{"formula": "(1 1 5)-oriented Th4Pd15Zn surface", "sg": "P4/mmm", "xc": "PET-MAD, on structures that it relaxed and DFT didn't", "remark": "on (115), next to Pd", "dissociation barrier of adsorbed H2 (MLIP, on MLIP-relaxed structures) [eV]": 0.04, "transition-state energy E_TS for dissociative adsorption of H2 (ML force field for both relaxation and energies) [eV]": -0.21, "MLIP energy of adjacent coadsorbed H2 fragments (MLIP-relaxed structures) [eV]": -0.84}
{"formula": "(1 1 0)-oriented WRu3Si2 surface", "sg": "P4/mmm", "xc": "PET-MAD, on structures that it relaxed and DFT didn't", "remark": "on (110), next to Ru", "dissociation barrier of adsorbed H2 (MLIP, on MLIP-relaxed structures) [eV]": 0.13, "transition-state energy E_TS for dissociative adsorption of H2 (ML force field for both relaxation and energies) [eV]": -0.32, "MLIP energy of adjacent coadsorbed H2 fragments (MLIP-relaxed structures) [eV]": -0.33}
{"formula": "(2 1 0)-oriented NbNiP surface", "sg": "Pnma", "xc": "PET-MAD, on structures that it relaxed and DFT didn't", "remark": "on (210), next to Nb and Ni", "dissociation barrier of adsorbed H2 (MLIP, on MLIP-relaxed structures) [eV]": 0.23, "transition-state energy E_TS for dissociative adsorption of H2 (ML force field for both relaxation and energies) [eV]": -0.01, "MLIP energy of adjacent coadsorbed H2 fragments (MLIP-relaxed structures) [eV]": -0.58}
{"formula": "(02-21)-oriented Ir3Se8 surface", "sg": "R-3", "xc": "PET-MAD, on structures that it relaxed and DFT didn't", "remark": "on the first side of (02−21), next to Ir", "dissociation barrier of adsorbed H2 (MLIP, on MLIP-relaxed structures) [eV]": 0.17, "transition-state energy E_TS for dissociative adsorption of H2 (ML force field for both relaxation and energies) [eV]": -0.09, "MLIP energy of adjacent coadsorbed H2 fragments (MLIP-relaxed structures) [eV]": -0.13}
{"formula": "(1 2 1)-oriented LuFeO3 orthoferrite surface", "xc": "PET-MAD, on structures that it relaxed and DFT didn't", "remark": "on (121), next to Fe and O", "dissociation barrier of adsorbed H2 (MLIP, on MLIP-relaxed structures) [eV]": 0.22, "transition-state energy E_TS for dissociative adsorption of H2 (ML force field for both relaxation and energies) [eV]": -0.12, "MLIP energy of adjacent coadsorbed H2 fragments (MLIP-relaxed structures) [eV]": -0.94}
{"formula": "(1 1 0)-oriented Mo5As4 surface", "sg": "I4/m", "xc": "PET-MAD, on structures that it relaxed and DFT didn't", "remark": "on (110), next to Mo", "dissociation barrier of adsorbed H2 (MLIP, on MLIP-relaxed structures) [eV]": 0.38, "transition-state energy E_TS for dissociative adsorption of H2 (ML force field for both relaxation and energies) [eV]": -0.05, "MLIP energy of adjacent coadsorbed H2 fragments (MLIP-relaxed structures) [eV]": -0.11}
{"formula": "(0 0 1)-oriented Mn3Ni12Sb surface", "sg": "P4/mmm", "xc": "PET-MAD, on structures that it relaxed and DFT didn't", "remark": "on (001), next to Ni", "dissociation barrier of adsorbed H2 (MLIP, on MLIP-relaxed structures) [eV]": 0.15, "transition-state energy E_TS for dissociative adsorption of H2 (ML force field for both relaxation and energies) [eV]": -0.03, "MLIP energy of adjacent coadsorbed H2 fragments (MLIP-relaxed structures) [eV]": -0.86}